Computed values

| formula | symmetry | experiment | functional | CBM effective mass [m₀] |
|---|---|---|---|---|
| HgCdSe2 | C2/c | - | r²SCAN+rVV10 | 0.32 |
| Bi4Th3O8S4 | #139 | - | r²SCAN+rVV10 | 0.24 |
| chalcopyrite CuAlS2 | I-42d | electron mass = 0.12 m_e (single crystal, exciton reflectivity analysis) | r²SCAN | 0.40 |